DFT results

Si_Hf substitutional defect in amorphous Hf41Si11N48, site-averaged by r²SCAN (remark: not checked against measurements; a learned potential made the glass; some hops don't start from their lowest state; only 2 sites gave a value; sites were chosen for an easy hop of the host's atom) → dopant–vacancy pair binding energy, adjacent Hf vacancy, positive if attractive -0.01 eV, activation energy of the vacancy hop relative to that of Hf itself (difference in barriers minus vacancy binding) -0.87 eV